Calculated properties

With PET-OMat-S (machine-learned potential), we obtain for Ga$_{7}$N$_{2}$P$_{5}$ [I$\bar{4}$m2] a C$_{44}$ of 72.20 GPa, a Poisson's ratio from the Hill-averaged bulk and shear moduli of 0.232, a Vickers hardness (empirical model) of 8.862 GPa, a longitudinal wave velocity of the polycrystalline aggregate of 6.157 km/s, an aggregate shear-wave velocity V$_{S}$ of 3.636 km/s and a Θ$_{D}$ (elastic) of 458.3 K.
With r2SCAN+SOC, we obtain for YAu$_{2}$Al$_{2}$ [I4/mmm] an average DOS within approximately ±0.2 eV of the Fermi level of 0.486 states/eV per atom.